DFT results

With r2SCAN+rVV10//rev-vdW-DF2, we obtain for scission of surface-bound N2 to 2 surface-bound N atoms on the Al/Ir termination of IrAl(110) (remark: not checked against measurements) a reaction energy with each species adsorbed separately of 0.63 eV.
Calculations on AlH(CH3O)* dissociation to AlH* + CH3O* on Al3Ta(110)-Al with RPBE//rev-vdW-DF2 (remark: this method puts whole depositions too far uphill) yield a reaction energy with each species adsorbed separately of 0.62 eV.
With r2SCAN+rVV10, we obtain for the etch step (*Si)2(*SiF)SiF → (*Si)2SiF2 + *Si (F moving from its neighbour; once the site has reacted with 1 F2) on clean Si(100) p(2×2) with asymmetric dimers (periodic surface cell, 1.18 nm² in area) (remark: not checked against measurements) a reaction energy of 1.54 eV.
With r2SCAN+rVV10, we obtain for the reaction [C8H17S]* + Mo(CO)6 → [C8H17S]Mo(CO)5* + CO at a full inhibitor layer of 1-octanethiol (bound by OctSH + OH* → C8H17S* + H2O; 4.5 per nm²), less one molecule per cell, on non-crystalline Al2O3 with 7.2 surface OH groups per square nanometer (1.11 nm² of surface per supercell) (remark: not checked against measurements; one patch of a glass that a learned potential made; the slab has a lower form) a reaction energy before product desorption, relative to the separated reactants of 0.70 eV and a reaction energy to the fully separated products, referenced to the separated reactants of 0.84 eV.
With RPBE//rev-vdW-DF2, we obtain for CH2CH2I* dissociation to C2H4* + I* at the (111) surface of iridium (remark: not checked against measurements) a reaction energy with each species adsorbed separately of -1.31 eV.
Calculations on the reaction SiH4* + Br* → SiH3* + HBr* on Si-terminated tetragonal WSi2(112) with optB88-vdW//rev-vdW-DF2 (remark: not checked against measurements) yield a reaction energy with each species adsorbed separately of 0.76 eV.
With rev-vdW-DF2//r2SCAN+rVV10, we obtain for the reaction MoCl5 → MoCl4* + Cl* at a full inhibitor layer of acetylacetone (enol) (bound by Hacac → C5H7O2* + ½ H2; 2.7 per nm²), less one molecule per cell, on bare W(110) slab (1.48 nm² of surface per supercell) (remark: not checked against measurements; its electronic state is in doubt; other bonds change too) a reaction energy before product desorption, relative to the separated reactants of -6.05 eV.
Calculations on the reaction Si-CH3 + NH3 → Si-NH2 + CH4 of one molecule with one Si-CH3 bond in methyl-terminated OSG (SiCOH) with Me/Si = 1.0 (Si22C22O33H66 cell) (one typical bond, r = 1.84 Å, θ(Si–C–X) = 109°/111°/113°, nearest neighbors of attacked Si: 3 O and 1 C, of leaving C: 3 H and 1 Si) with rev-vdW-DF2 on r2SCAN+rVV10 geometries (remark: the same calculation in r2SCAN+rVV10 missed its lab check on reaction energies; the glass is a bond-switching model) yield a reaction energy (relative to the gas-phase molecule and pristine glass, by-product in the gas phase, negative if exothermic) of -0.63 eV.
Calculations on the reaction Ru(C2H5)Cp(CO)2* + O* → Ru(C2H5)Cp(CO)* + CO2* on Ru(10-15) with optB88-vdW//rev-vdW-DF2 (remark: this method puts whole depositions too far uphill) yield a reaction energy with each species adsorbed separately of -0.64 eV.
Calculations on the reaction AlI2* → AlI* + I* on Cu(111) with r2SCAN+rVV10//rev-vdW-DF2 (remark: this method puts whole depositions too far uphill) yield a reaction energy with each species adsorbed separately of -0.19 eV.
With RPBE//rev-vdW-DF2, we obtain for the reaction SiFI3* → SiFI2* + I* on Si-terminated MnP-type RhSi(011) (axes b < a < c) (remark: not checked against measurements) a reaction energy with each species adsorbed separately of -1.34 eV.
Calculations on the reaction O-[C8H11O2Si]* + HfCp(NMe2)3 → O-Hf(C5H5)(NMe2)2* + [C8H11O2Si]NMe2 (HfCp(NMe2)3 = (cyclopentadienyl)tris(dimethylamido)hafnium) at a full inhibitor layer of trimethoxy(phenyl)silane (bound by SiPh(OMe)3 + H* → SiC8H11O2* + CH4O; 2.1 per nm²), less one molecule per cell, on non-crystalline SiO2 with 4.1 surface OH groups per square nanometer (1.45 nm² of surface per supercell) with ωB97M-V//r2SCAN+rVV10 (remark: not checked against measurements; one patch of a glass that a learned potential made; the reference layer relaxed to a lower form; the slab has a lower form) yield a reaction energy before product desorption, relative to the separated reactants of -0.29 eV and a reaction energy to the fully separated products, referenced to the separated reactants of 0.02 eV.
With HSE06-D3(BJ)//r2SCAN+rVV10 with a CCSD(T) cluster correction, we obtain for the etch step (*Ge)2GeH2 + H(g) → (*Ge)GeH3 + *Ge• (H• breaking the Ge-Ge back bond; once the site has reacted with 1 H2) on H-terminated Si0.5Ge0.5(100)-(2×1) surface with one H per dimer atom (periodic surface cell, 1.22 nm² in area) (remark: not checked against measurements; one random arrangement of the alloy) a reaction energy with the separated reactants as the zero of energy of -1.02 eV.
With RPBE//rev-vdW-DF2, we obtain for the reaction NCCN* → CCN* + N* on Rh(111) (remark: not checked against measurements) a reaction energy with each species adsorbed separately of -0.95 eV.
With RPBE//rev-vdW-DF2, we obtain for CCCCC* dissociation to CCCC* + C* on δ-Ni2Si(100) (Ni termination, b < a < c setting) (remark: not checked against measurements) a reaction energy with each species adsorbed separately of 0.66 eV.
With r2SCAN+rVV10, we obtain for the reaction MoCl5 → MoCl4* + Cl* at a full inhibitor layer of acetic acid (bound by AcOH + OH* → C2H3O2* + H2O; 5.7 per nm²), less one molecule per cell, on wurtzite-type CoO(0001) surface with a bridging OH coverage of 5.7 nm⁻² (model of the native oxide of Co) (1.40 nm² of surface per supercell) (remark: not checked against measurements; in the adsorbed product the ligand only bridges to the surface; other bonds change too) a reaction energy before product desorption, relative to the separated reactants of -3.15 eV.
With r2SCAN+rVV10, we obtain for the reaction HfCp(OMe)3 → C8H13HfO3* + H* (by C-H scission; HfCp(OMe)3 = (cyclopentadienyl)trimethoxohafnium) on bare Mo(110) slab (1.12 nm² of surface per supercell) (remark: not checked against measurements) a reaction energy before product desorption, relative to the separated reactants of -3.77 eV.
Calculations on the reaction [C4H9O3P]H* + MoCl5 → [C4H9O3P]MoCl4* + HCl at a full inhibitor layer of butylphosphonic acid (bound by BuPO3H2 + OH* → PC4H10O3* + H2O; 3.4 per nm²), less one molecule per cell, on amorphous TiO2 with 4.1 OH per nm² (1.46 nm² cell) with HSE06-D3(BJ)//r2SCAN+rVV10 (remark: not checked against measurements; one patch of a glass that a learned potential made; the reference layer relaxed to a lower form) yield a reaction energy to the fully separated products, referenced to the separated reactants of -0.36 eV.
Calculations on the reaction Si-H* + MoOCl4 → Si-MoOCl3* + HCl on 4H-SiC(0001) surface with each outermost Si atom capped by a single H (0.98 nm² of surface per supercell) with optB88-vdW//r2SCAN+rVV10 (remark: not checked against measurements; a structure isn't fully relaxed; on the hexagonally stacked one of this polytype's two terraces; the product isn't quite the equation's) yield a reaction energy before product desorption, relative to the separated reactants of 1.52 eV.
Calculations on Al(CH3)Br(a) → Al(CH3)(a) + Br(a) on Al3Sc(111)-Al/Sc with optB88-vdW//rev-vdW-DF2 (remark: this method puts whole depositions too far uphill) yield a reaction energy with each species adsorbed separately of -0.03 eV.
With rev-vdW-DF2, we obtain for the reaction Al(CH3CH(CH2)CH3)2(CH2CHCH2)* → Al(CH3CH(CH2)CH3)2* + CH2CHCH2* on Al/Co-terminated CoAl(110) (remark: this method puts whole depositions too far uphill; a bond is so stretched that an adsorbate may be little more than its pieces; the program warned about an electronic state) a reaction energy with each species adsorbed separately of -0.21 eV.
Calculations on the reaction O-H* + Hf(MeCp)2Me(OMe) → O-Hf(MeCp)2(OMe)* + CH4 (Hf(MeCp)2Me(OMe) = methoxo(methyl)bis(methylcyclopentadienyl)hafnium) on non-crystalline HfO2 with 6.7 surface OH groups per square nanometer (1.19 nm² of surface per supercell) with r2SCAN+rVV10 (remark: not checked against measurements; one patch of a glass that a learned potential made) yield a reaction energy before product desorption, relative to the separated reactants of -2.82 eV, a reaction energy to the fully separated products, referenced to the separated reactants of -2.50 eV and an energy cost of desorbing the volatile by-product of 0.32 eV.
With rev-vdW-DF2, we obtain for the reaction TiI4* + AlCl2* → AlCl2I* + TiI3* on Al-terminated γ-TiAl(110) (remark: this method puts whole depositions too far uphill; an adsorbed state has a lower form, perhaps behind a barrier) a reaction energy with each species adsorbed separately of -1.51 eV.
With r2SCAN+rVV10//rev-vdW-DF2, we obtain for the reaction AlCl* → Al* + Cl* on Al-terminated RuAl(100) (remark: this method puts whole depositions too far uphill) a reaction energy with each species adsorbed separately of -0.08 eV.
Calculations on the reaction SiClF3* → SiF3* + Cl* on Si-terminated C54-TiSi2(111) with optB88-vdW//rev-vdW-DF2 (remark: not checked against measurements) yield a reaction energy with each species adsorbed separately of -0.42 eV.
Calculations on CH3C(O)CHC(CH2)O* → CH3C(O)CHC(CH)O* + H* on the Si-terminated CoSi2(111) surface with RPBE//rev-vdW-DF2 (remark: not checked against measurements) yield a reaction energy with each species adsorbed separately of 0.07 eV.
Calculations on the reaction Al(dmap)Cl2* → AlCl2* + dmap* on Al/Ni-terminated NiAl(110) (dmap: 1-dimethylamino-2-propoxide) with rev-vdW-DF2 (remark: this method puts whole depositions too far uphill; an adsorbate has partly split) yield a reaction energy with each species adsorbed separately of 0.81 eV.
With r2SCAN+rVV10, we obtain for the reaction Al (adatom) + In (top layer) → Al (top layer) + In (adatom) (an adatom's exchange into the top layer) on clean InAs(110) (1.57 nm² cell) (remark: not checked against measurements; its electronic state is in doubt) a reaction energy of -0.87 eV.
Calculations on the dissociation of Ta(NH)Cl2* into TaNCl2* and H* on N-terminated ε-TaN(10-11) with rev-vdW-DF2 (remark: this method puts whole depositions too far uphill) yield a reaction energy with each species adsorbed separately of -0.71 eV.
With optB88-vdW//r2SCAN+rVV10, we obtain for the reaction Hf(NMe2)4 → Hf(NMe2)3* + NMe2* (Hf(NMe2)4 = tetrakis(dimethylamido)hafnium) at a full inhibitor layer of aniline (bound by aniline → aniline*; 1.8 per nm²) on bare Pt(111) (1.67 nm² cell) (remark: not checked against measurements; other bonds change too; the inhibitors move aside, over an unknown barrier) a reaction energy before product desorption, relative to the separated reactants of -0.83 eV.
Calculations on the reaction SiH2N(C(CH3)(NCH(CH3)2))(CH(CH3)2)* → SiHN(C(CH3)(NCH(CH3)2))(CH(CH3)2)* + H* on Ni/Si-terminated NiSi(010) (axes b < a < c) with RPBE//rev-vdW-DF2 (remark: not checked against measurements) yield a reaction energy with each species adsorbed separately of -0.03 eV.
Calculations on the reaction AcOH* → AcOH at a full inhibitor layer of acetic acid (bound by AcOH + OH* → C2H3O2* + H2O; 3.9 per nm²) on non-crystalline Ta2O5 with 4.7 surface OH groups per square nanometer (1.27 nm² of surface per supercell) with optB88-vdW//r2SCAN+rVV10 (remark: r2SCAN+rVV10 missed its lab check on layers' densities and losses; one patch of a glass that a learned potential made; the slab has a lower form) yield a reaction energy before product desorption of 0.35 eV, an energy of reaction to the separated products of 0.95 eV and an energy cost of desorbing the volatile by-product of 0.60 eV.